Ti8C5 (R-3m) was studied in r2SCAN+SOC, where its DOS within ~0.4 eV of E_F equals 0.471 states/eV per atom.
tetragonal CaCo2BP (I4mm) was studied in PBEsol, where its DOS within ~0.2 eV of E_F equals 0.384 states/eV per atom, its Hill shear modulus equals 81.79 GPa, its modulus of elasticity (Hill average) equals 192.0 GPa, its elastic stiffness coefficient c11 equals 280.8 GPa, its elastic stiffness coefficient c12 equals 84.94 GPa and its elastic stiffness coefficient c13 equals 54.54 GPa.
Within HISS, a sheet of AuInTe2 (Pccm) (1 layer) is found to have a computed E_g of 2.69 eV.
Within r2SCAN, the rhombohedral RuTlF6(11-20) surface (R-3m) (3.9 Å film) is found to have an IP of 8.19 eV.
Within EV93, the (010) surface of K2Ni3S4 (Fddd) (9.9 Å film) is found to have an E_vac − E_F of 3.72 eV.
Within r2SCAN, a calcium-for-strontium substitution (Ca_{Sr}) in rhombohedral SrMgPdZn (R3m) (1 in 13) is found to have a substitutional energy of 0.07 eV.
Experimentally, PbS (Fm-3m) has an ionisation energy of 5 eV (photoemission threshold). The (010) surface of PbS (P21/m) (6.0 Å film) was studied in WC, where its IP equals 5.14 eV.
Within r2SCAN, a (100) film of Ba2Ag (about 12 Å thick, with Zn for the outermost Ag) is found to have a computed E_g of 0.00 eV.